Simulation summary

| crystal | symmetry | case | functional | remark | result |
|---|---|---|---|---|---|
| HfO2 | Pca21 | La on Hf's site next to Zr on Hf's site, charge 0, spin 1/2, about C1 symmetry, nucleus: O with 1 O at 2.08 Å, 2 Hf at 2.09 to 2.10 Å and 1 La at 2.32 Å, with the most spin | DD-PBE0 on HSE06 geometries | a lower, rearranged state exists; the electron may be partly the host's own | isotropic ¹⁷O HFCC -53.9 MHz; ¹⁷O anisotropic hfi parameter (A∥ − a)/2 -85.8 MHz; ¹⁷O quadrupolar coupling constant CQ -8.82 MHz; spin-up minus spin-down electron count in the atom's Voronoi cell 0.519 electrons |
| α-Al2O3 | R-3c | Os replacing Al (OsAl), charge +1, spin 1, about C1 symmetry, nucleus: O with 3 Al at 1.88 to 2.07 Å and 1 Os at 2.00 Å, 2.0 Å from the atom with the most spin | HSE06 | not fully relaxed | isotropic ¹⁷O HFCC -3.12 MHz; ¹⁷O anisotropic hfi parameter (A∥ − a)/2 -4.30 MHz; ¹⁷O quadrupolar coupling constant CQ -3.23 MHz; nuclear quadrupole coupling asymmetry η 0.81; spin-up minus spin-down electron count in the atom's Voronoi cell 0.050 electrons; s-orbital spin population in the atom's PAW sphere 0.001 electrons |
| monoclinic Ga2O3 | - | defect pair of an O monovacancy and C replacing O (VO–CO), charge -1, spin 1/2, on the O site with 3 Ga at a mean 1.91 Å and the O site with 4 Ga at a mean 2.01 Å, about Cs symmetry, nucleus: O with 4 Ga at 1.89 to 2.06 Å, 1.89 Å from the atom with the most spin | PBEsol on HSE06 geometries | this charge is never the stable one | isotropic ¹⁷O HFCC -43.7 MHz; ¹⁷O anisotropic hfi parameter (A∥ − a)/2 -8.64 MHz; ¹⁷O quadrupolar coupling constant CQ -2.15 MHz; spin-up minus spin-down electron count in the atom's Voronoi cell 0.056 electrons |
| baddeleyite (ZrO2) | - | Rh replacing Zr (RhZr), charge +2, spin 3/2, about C1 symmetry, nucleus: O with 1 Rh at 1.83 Å and 2 Zr at 2.29 to 2.56 Å, 1.83 Å from the atom with the most spin | r2SCAN on HSE06 geometries | a lower, rearranged state exists; in a test radical the isotropic part was over 25% off the all-electron value | isotropic ¹⁷O HFCC -22.8 MHz; ¹⁷O anisotropic hfi parameter (A∥ − a)/2 14.3 MHz |